Simulation summary

Q: What does r²SCAN+rVV10 give for Cs7Fe4Te8 (R3m) (remark: the magnetic order is undecided)?
A: The maximum local magnetic moment is 3.31 μ_B, the spontaneous magnetization is 0.11 T and the energy of the lowest non-ferromagnetic order relative to the ferromagnetic state is -129 meV per magnetic atom.